Simulation summary

Ag₃AuCl₈ (C2/m) was studied in r2SCAN+rVV10, where its states at Fermi level with spin-orbit coupling equals 0.38 per eV per atom.
Sr₂PdAu₇ (P4̄m2) was studied in r2SCAN, where its states at Fermi level with spin-orbit coupling equals 0.21 per eV per atom.
Zr₂TiAu (Ama2) was studied in r2SCAN, where its states at Fermi level with spin-orbit coupling equals 0.89 per eV per atom.
Ti₂FeAu (P4/mmm) was studied in r2SCAN, where its states at Fermi level with spin-orbit coupling equals 0.71 per eV per atom.
Ba₂PbOsO₆ (P1̄) was studied in r2SCAN, where its states at Fermi level with spin-orbit coupling equals 0.29 per eV per atom.
Zr₂CoIr₂CuAl₂ (P4̄m2) was studied in r2SCAN, where its states at Fermi level with spin-orbit coupling equals 0.48 per eV per atom and its cohesive energy with spin-orbit coupling equals 5.71 eV/atom.
AgAu5Al4 (Immm) was studied in r2SCAN, where its states at Fermi level with spin-orbit coupling equals 0.28 per eV per atom.
In₂Sn (Fm3̄m) was studied in r2SCAN, where its states at Fermi level with spin-orbit coupling equals 0.21 per eV per atom.